Simulation summary

Within r²SCAN, Zr replacing B in boron nitride (BN) (space group #216) (neutral, 1 unpaired electron) (remark: the force constants are rough) is found to have a minimum principal value of the onsite force-constant tensor Φii of the zirconium atom of 30.6 eV/Å², an on-site IFC of Zr (intermediate axis) of 32.9 eV/Å² and an on-site force constant of Zr along the stiffest direction of 44.2 eV/Å².